Calculated properties

Mg3SeS2 (Cmcm, #63)
functional: LDA
remark: doubtful: it includes the strain energy of another functional's geometry
energy of mixing from MgSe and MgS in the P63/mmc structure: 9.756 meV/atom